Computed values

* cyclo[CH2CHCHCHCHCH] adsorbed on Ru(0001) precovered with 9.8 O per nm², 1.02 nm² cell: rev-vdW-DF2 (remark: this method missed its lab check on clean surfaces; an adsorbed state may be short-lived) formation energy relative to CH4(g) and H2(g) 5.00 eV, change in E_ads with respect to the pristine surface (positive = less strongly bound) 1.08 eV
* amorphous InGaZnO_x (In/Ga/Zn molar ratio 1/1/2), O atom (neighbours Ga at 1.83 Å (which has 4 O), Zn at 2.16 Å (5 O), Zn at 2.18 Å (5 O), In at 2.19 Å (5 O); 3.35 Å from the defect) at an O vacancy (charge +2; the missing O was bonded to 2 In and 2 Zn; nearest metals Zn at 1.7 Å, In at 2.6 Å, Ga at 3.0 Å, Zn at 3.1 Å and Zn at 3.2 Å): r²SCAN (remark: such values missed their lab check; a learned potential made the glass; includes a lasting rearrangement of the glass) ¹⁷O NMR quadrupolar coupling parameter C_Q 3.39 MHz, asymmetry parameter η of the electric field gradient tensor 0.65